Computed values

We ran optB88-vdW on rev-vdW-DF2 geometries on an ordered monolayer of the thiol C12H23F3S (R-SH → RS* + ½ H2, R = 12,12,12-trifluorododecyl) on clean Co(0001) single-crystal surface (4.76 molecules per nm², 1 per cell) (remark: not checked against measurements; uncertain by about 0.2 μB) and found that its coating-induced spin moment change of the ferromagnetic slab is -0.7 μB per molecule.